DFT results

rock-salt InAs, point defect As_i | DFT-r2SCAN | excess volume of the cell with one added As atom over the pristine cell: 38.6 Å3 | change in the cell's net magnetic moment due to a single arsenic interstitial: 0.00 Bohr magnetons